First-principles data

When K<sub>2</sub>AcIrO<sub>6</sub> (C2/m) is calculated with DFT-r2SCAN, the largest spin moment within a sphere is 0.71 μB.

We ran r2SCAN+rVV10 on BaCuCmTe3 (Cmcm) and found that its largest spin moment within a sphere is 6.80 μB, its mean spin splitting in the top 1 eV of filled states is 0.020 eV, its mean spin splitting in the bottom 1 eV of empty states is 0.007 eV and its best other order less best altermagnet is -0.2 meV per magnetic atom.

When Zr<sub>2</sub>TiZn<sub>2</sub> (Cmmm) is calculated with DFT-r2SCAN, the largest spin moment within a sphere is 1.20 μB.

When Rb3La3PuSe8 (R-3m) is calculated with r2SCAN+rVV10, the largest spin moment within a sphere is 4.19 μB.

We ran DFT-r2SCAN on Y<sub>3</sub>Co<sub>3</sub>Cu (Cmcm) and found that its largest spin moment within a sphere is 1.47 μB and its best other order less best altermagnet is -104 meV per magnetic atom.

We ran r2SCAN+U on MnSnF<sub>6</sub> (R-3) and found that its largest spin moment within a sphere is 4.28 μB.

We ran r2SCAN+U on NaMnBO<sub>3</sub> (C2/c) and found that its largest spin moment within a sphere is 4.24 μB and its best other order less best altermagnet is -4.2 meV per magnetic atom.

When Ba7Fe6S14 (C2/c) is calculated with r2SCAN+rVV10, the largest spin moment within a sphere is 3.37 μB and the best other order less best altermagnet is -52 meV per magnetic atom.